DFT results

rev-vdW-DF2//r2SCAN+rVV10 predicts that the reaction O-H* + SiH3Me → O-SiH2Me* + H2 (SiH3Me = methylsilane) on methylated amorphous SiO2 (a model of SiOCH), with 2.8 Si-CH3 and 1.4 OH per nm² (1.45 nm² cell) (remark: not checked against measurements; one patch of a glass that a learned potential made; the slab may have a lower form) has a reaction energy (from the separated reactants to the adsorbed products) of -1.17 eV, a reaction energy (from the separated reactants to the separated products) of -1.11 eV and a desorption energy of the gaseous product of 0.05 eV.
rev-vdW-DF2//r2SCAN+rVV10 predicts that the reaction [C5H7O2]* + Mo(MeCp)(CO)2(NO) → [C5H7O2]Mo(MeCp)(CO)(NO)* + CO (Mo(MeCp)(CO)2(NO) = dicarbonyl(methylcyclopentadienyl)(nitrosyl)molybdenum) at a full inhibitor layer of acetylacetone (enol) (bound by Hacac + OH* → C5H7O2* + H2O; 3.6 per nm²) on a-Al₂O₃ with a surface OH coverage of 7.2 per nm² (surface cell area 1.11 nm²) (remark: not checked against measurements; one patch of a glass that a learned potential made; the slab has a lower form) has a reaction energy (from the separated reactants to the adsorbed products) of 0.92 eV and a reaction energy (from the separated reactants to the separated products) of 0.97 eV.
RPBE//rev-vdW-DF2 predicts that the reaction Ru(EtCp)(dmpd)* → Ru(cyclo[C(CH2CH2)CHCHCHCH])(dmpd)* + H* on Ru(10-11) (dmpd: 2,4-dimethylpentadienyl) (remark: this method puts whole depositions too far uphill) has a reaction energy (each species adsorbed separately) of -2.30 eV.
RPBE//rev-vdW-DF2 predicts that the surface reaction MoO((CH₃)₃CN)(ads) → MoO(ads) + (CH₃)₃CN(ads) on Mo(321) (remark: this method puts whole depositions too far uphill) has a reaction energy (each species adsorbed separately) of -0.21 eV.
RPBE//rev-vdW-DF2 gives dissociation of adsorbed cyclo[C(CH₂CH₃)(SiCl₃)CHCHCHCH] into cyclo[C(CH₂CH₃)(SiCl₂)CHCHCHCH]* and Cl* on Ni/Si-terminated NiSi(111) (remark: not checked against measurements) a reaction energy (each species adsorbed separately) of -1.24 eV.
rev-vdW-DF2//r2SCAN+rVV10 predicts that the reaction Hf(NMe2)4 → HfC8H24N4(H)* (in which the surface's O-H bond parts, with what it took from the surface in brackets; Hf(NMe2)4 = tetrakis(dimethylamido)hafnium) at a full inhibitor layer of pivalic acid (bound by tBuCOOH + OH* → C5H9O2* + H2O; 3.3 per nm²), less one molecule per cell, on a-HfO₂ with a surface OH coverage of 6.7 per nm² (surface cell area 1.19 nm²) (remark: not checked against measurements; a product has no bond to the surface, and might desorb; one patch of a glass that a learned potential made) has a reaction energy (from the separated reactants to the adsorbed products) of -0.52 eV.
optB88-vdW//rev-vdW-DF2 predicts that the decomposition of surface-bound WBr₂ to surface-bound WBr and bromine adatom on W(110) (remark: this method puts whole depositions too far uphill) has a reaction energy (each species adsorbed separately) of 0.03 eV.
r2SCAN+rVV10//rev-vdW-DF2 predicts that AlHI₂(ads) → AlHI(ads) + I(ads) on IrAl(110) with mixed Al/Ir termination (remark: this method puts whole depositions too far uphill; a bond is so stretched that an adsorbate may be little more than its pieces) has a reaction energy (each species adsorbed separately) of -0.61 eV.
HSE06-D3(BJ)//r2SCAN+rVV10 gives the reaction N-H* + Ru(C6H6)(chd) → N-Ru(C6H6)(chd·H)* (Ru(C6H6)(chd) = (benzene)(1,3-cyclohexadiene)ruthenium) on AlN(0001) surface terminated by NH₂ on three quarters of the top Al and by NH₃ on the remaining quarter (surface cell area 1.00 nm²) (remark: not checked against measurements; includes a surface proton's move; the polar slab has an unscreened field) a reaction energy (from the separated reactants to the adsorbed products, with the surface annealed) of 0.68 eV.
RPBE//rev-vdW-DF2 gives the decomposition AlF₃* → AlF₂* + F* over Al-terminated γ-TiAl(110) (remark: this method puts whole depositions too far uphill) a reaction energy (each species adsorbed separately) of 0.53 eV.
RPBE//rev-vdW-DF2 gives Rh(C₂H₄)₂* → Rh(C₂H₄)* + C₂H₄* over the Si-terminated (011) facet of RhSi (MnP-type structure, b < a < c) (remark: this method puts whole depositions too far uphill) a reaction energy (each species adsorbed separately) of -0.22 eV.
RPBE//rev-vdW-DF2 gives the decomposition of surface-bound CH₃CH₂C to surface-bound CH₃CHC and hydrogen adatom on Ir(111) (remark: not checked against measurements) a reaction energy (each species adsorbed separately) of 0.26 eV.
RPBE//r2SCAN+rVV10 predicts that the reaction thiophene → C4H3S* + H* (by C-H scission) on Cu (111), bare (surface cell area 0.88 nm²) (remark: not checked against measurements) has a reaction energy (from the separated reactants to the adsorbed products, with the surface annealed) of 1.03 eV.
optB88-vdW//rev-vdW-DF2 gives CH₂OH(ads) → HCHO(ads) + H(ads) on CoAl(110) with mixed Al/Co termination (remark: not checked against measurements) a reaction energy (each species adsorbed separately) of -0.92 eV.
RPBE//rev-vdW-DF2 gives the reaction NO* → N* + O* on Si-terminated tetragonal MoSi2(112) (remark: not checked against measurements; the surface itself rearranges) a reaction energy (each species adsorbed separately) of -2.53 eV.
r2SCAN+rVV10//rev-vdW-DF2 predicts that CH₂OH_ads → HCHO_ads + H_ads on silicon-terminated Mo₃Si(110) (remark: not checked against measurements) has a reaction energy (each species adsorbed separately) of 0.17 eV.
rev-vdW-DF2 predicts that CH₂CCHCCH₂(ads) → CH₂CCHCCH(ads) + H(ads) on RhAl(110) with mixed Al/Rh termination (remark: not checked against measurements) has a reaction energy (each species adsorbed separately) of 0.21 eV.
r2SCAN+rVV10//rev-vdW-DF2 predicts that adsorbed SiCl + adsorbed H → adsorbed HCl + adsorbed Si over Rh(111) (remark: not checked against measurements; the slab's lower magnetic state isn't used) has a reaction energy (each species adsorbed separately) of 1.72 eV.
RPBE//rev-vdW-DF2 predicts that the dissociation of SiIN(CH₃)₂* into SiN(CH₃)₂* and I* on the Si-terminated TiSi(210) surface (lattice parameters b < c < a) (remark: not checked against measurements) has a reaction energy (each species adsorbed separately) of 0.06 eV.
rev-vdW-DF2 gives SiI₃OCH(CH₃)₂_ad → SiI₂OCH(CH₃)₂_ad + I_ad on TiSi₂(021) (C49 phase, Si termination, axes b > c > a) (remark: not checked against measurements) a reaction energy (each species adsorbed separately) of -1.43 eV.
rev-vdW-DF2 predicts that the reaction Ti(N(CH3)2)2(NH)Cl2* → Ti(N(CH3)2)2Cl2* + NH* on N/Ti-terminated TiN(100) (remark: this method puts whole depositions too far uphill) has a reaction energy (each species adsorbed separately) of 0.99 eV.
rev-vdW-DF2 on r2SCAN+rVV10 geometries gives the reaction Si-O + H2O → Si-OH + H-O of one molecule with one Si-O bond in Si₃₀B₈O₇₂ glass (a borosilicate with cation ratio B:Si = 4:15) (at one 1.63 Å bond picked for a low transition state and for a low product, with the attacked Si bonded to 4 O, and the leaving O to 1 B and 1 Si at an angle of 137° to the bond) (remark: the same calculation in r2SCAN+rVV10 missed its lab check on reaction energies; the glass is a bond-switching model) a reaction energy (from the free gas and the empty glass, negative if favourable) of -0.63 eV.
r2SCAN+rVV10//rev-vdW-DF2 predicts that loss of one H atom from adsorbed CH₃CH₂CH₂N(CH₃)CH₃ to the surface, forming CH₃CHCH₂N(CH₃)CH₃* and H*, on Al-terminated CuAl₂(001) (θ phase) (remark: not checked against measurements) has a reaction energy (each species adsorbed separately) of 0.06 eV.